Simulation summary

According to r2SCAN, D019 Fe3Ge [P63/mmc] has an incompressibility of 143 GPa.
In experiments on SnTe (Fm-3m), the bulk modulus is 45.7 GPa (cubic, single crystal, 80 K, from single-crystal elastic constants). According to PBEsol, rock-salt tin telluride has an incompressibility of 48 GPa.
According to r2SCAN, V3Mo2B6 [Cmmm] has an incompressibility of 305 GPa.
At the r2SCAN level, LaZnSn [P63/mmc] shows an incompressibility of 64 GPa.
According to r2SCAN+rVV10, CaMnSe2 [R-3m] has an incompressibility of 63 GPa.
According to r2SCAN, CaNi5 [P6/mmm] has an incompressibility of 139 GPa.
At the r2SCAN level, CeYRh4 [F-43m] shows an incompressibility of 167 GPa.
According to r2SCAN+rVV10, In2TeS2 [Cc] has an incompressibility of 27 GPa.
At the r2SCAN level, half-Heusler ZrIrAs shows an incompressibility of 170 GPa.
At the r2SCAN+D4 level, C12TeF10 (bis(pentafluorophenyl) telluride) [P21] shows an incompressibility of 10 GPa.
At the r2SCAN level, HoMnSn2 [P21/m] shows an incompressibility of 60 GPa.
According to r2SCAN+rVV10, PtAgBi2 [P-3m1] has an incompressibility of 86 GPa.